DFT results

| crystal | symmetry | method | remark | result |
|---|---|---|---|---|
| FeAlSb | P4/nmm | r2SCAN+rVV10 | - | largest atomic magnetic moment 2.20 μ_B; μ0M 0.00 T; unsigned degree of spin polarisation at EF 0.00 %; energy of the lowest non-ferromagnetic order relative to the ferromagnetic state -71 meV per magnetic atom |
| intermetallic Mg₂V₂Rh₅Al | R3̄m | r²SCAN | the magnetic order is undecided | largest atomic magnetic moment 0.83 μ_B; μ0M 0.00 T; unsigned degree of spin polarisation at EF 0.00 %; energy of the lowest non-ferromagnetic order relative to the ferromagnetic state -2 meV per magnetic atom |
| Sr₅CoP₄ (strontium cobalt phosphide) | Cmcm | r²SCAN | - | largest atomic magnetic moment 1.88 μ_B; μ0M 0.00 T; energy of the lowest non-ferromagnetic order relative to the ferromagnetic state -102 meV per magnetic atom |
| CuZr₂O₅ (copper zirconium oxide) | I4/m | r²SCAN | - | largest atomic magnetic moment 0.60 μ_B; μ0M 0.00 T; energy of the lowest non-ferromagnetic order relative to the ferromagnetic state -14 meV per magnetic atom |
| VSiF7 | P21/m | r2SCAN+U+rVV10 | the magnetic order is undecided | largest atomic magnetic moment 1.55 μ_B; μ0M 0.22 T; energy of the lowest non-ferromagnetic order relative to the ferromagnetic state 0.0 meV per magnetic atom |
| SrCoMnN2 | Cmcm | r²SCAN | - | largest atomic magnetic moment 3.14 μ_B; μ0M 0.41 T; unsigned degree of spin polarisation at EF 30 %; energy of the lowest non-ferromagnetic order relative to the ferromagnetic state -16 meV per magnetic atom |
| WNiCu2 | P-3 | r²SCAN | the magnetic order is undecided | largest atomic magnetic moment 0.79 μ_B; μ0M 0.00 T; unsigned degree of spin polarisation at EF 0.00 %; energy of the lowest non-ferromagnetic order relative to the ferromagnetic state 0.0 meV per magnetic atom |
| CoSnF₄ (cobalt tin fluoride) | C2/c | r2SCAN+U+rVV10 | - | largest atomic magnetic moment 2.63 μ_B; μ0M 0.00 T; energy of the lowest non-ferromagnetic order relative to the ferromagnetic state -15 meV per magnetic atom |